tetragonal Ti2ZnB2 (I41/amd) was studied in DFT-r2SCAN, where its atomic volume equals 11.1 Å^3/atom.